* amorphous Si3N4, surface groups: 4.3 NH2/nm² + 4.3 NH/nm², reaction Mo(CO)6 → Mo(CO)5* + CO at a full inhibitor layer of HCOOH (bound by HCOOH + NH2* → CHO2* + NH3; 4.3 per nm²), less one molecule per cell,, surface cell area 1.16 nm², p = 10 Pa: transition-state theory on optB88-vdW//r²SCAN+rVV10 (remark: not checked against measurements; its edge-sharing tetrahedra may be unusually reactive; one patch of a glass that a learned potential made; the slab has a lower form; with estimated vibrations) log10 of the rate constant of the reaction from the adsorbed state in s⁻¹ (250 °C) 0.4
* methylated amorphous SiO2 (a model of SiOCH), with 2.8 Si-CH3 and 1.4 OH per nm², reaction O-H* + AlCl3 → O-AlCl2* + HCl at a full inhibitor layer of (dimethylamino)trimethylsilane (bound by SiMe3(NMe2) + H* → SiC3H9* + C2H7N; 0.7 per nm²), 1.45 nm² cell, gas at 10 Pa: transition-state theory on ωB97M-V//r²SCAN+rVV10 (remark: not checked against measurements; from a constrained structure, not a true saddle; one patch of a glass that a learned potential made; the slab may have a lower form; with estimated vibrations) log10 of the rate constant of the reaction from the adsorbed state in s⁻¹ (250 °C) -4.1